When the cubic Rb3Bi(110) surface in Fm-3m, No. 225 (thickness t = 9.5 Å) is calculated with r²SCAN+SOC, the DOS within ~0.2 eV of E_F is 0.586 states/eV per atom. We ran TASK on the ScIrGa(10-10) surface in P-62m, No. 189 (thickness t = 18.2 Å) and found that its DOS within ~0.2 eV of E_F is 0.542 states/eV per atom. When NbVB in I4/mmm, No. 139 is calculated with rVV10+SOC, the DOS within ~0.2 eV of E_F is 0.482 states/eV per atom, the G_H is 130.8 GPa, the Young's modulus E in the Hill approximation is 330.3 GPa, the C11 is 350.5 GPa, the C12 is 237.6 GPa and the C13 is 101.2 GPa. We ran DFT-PBEsol on the (0001) surface of Ni3S2 in R32 (4.7 Å film) and found that its DOS within ~0.2 eV of E_F is 1.262 states/eV per atom. When the ScPtCu(100) surface in I4mm, No. 107 (thickness t = 6.7 Å) is calculated with DFT-PBEsol, the DOS within ~0.2 eV of E_F is 0.595 states/eV per atom. We ran DFT (LDA) on the Y5Ir2(001) surface in C2/c, No. 15 (thickness t = 7.1 Å) and found that its DOS within ~0.2 eV of E_F is 1.004 states/eV per atom. We ran SCAN+rVV10 on the Y6Al2N(111) surface in Fm-3m, No. 225 (thickness t = 21.9 Å) and found that its DOS within ~0.2 eV of E_F is 0.868 states/eV per atom. When a (11-20) surface slab of MgZn2P2 (about 8 Å thick, orientation given in the ordered crystal's axes, with copper in place of the outermost zinc) is calculated with DFT-r2SCAN, the DOS within ~0.2 eV of E_F is 0.372 states/eV per atom. We ran DFT-HSE06 on a (110) surface slab of Fe3PtNi2 (about 7 Å thick, orientation given in the ordered crystal's axes, with manganese in place of the outermost iron) and found that its DOS within ~0.2 eV of E_F is 0.360 states/eV per atom, its electron spin polarization in an energy window around E_F is -29.96 % and its highest spin moment of any atom is 4.304 μ_B. When the RuCoCuAl(110) surface in F-43m, No. 216 (thickness t = 4.1 Å) is calculated with DFT-PBEsol, the DOS within ~0.2 eV of E_F is 1.004 states/eV per atom, the electron spin polarization in an energy window around E_F is -43.73 % and the highest spin moment of any atom is 1.587 μ_B. When the IrPt(001) surface in I4_1/amd, No. 141 (thickness t = 3.9 Å) is calculated with DFT-r2SCAN (remark: doubtful), the DOS within ~0.2 eV of E_F is 1.409 states/eV per atom. When the Ta5Cu(110) surface in C2/m, No. 12 (thickness t = 9.6 Å) is calculated with DFT-HSE06, the DOS within ~0.2 eV of E_F is 0.672 states/eV per atom.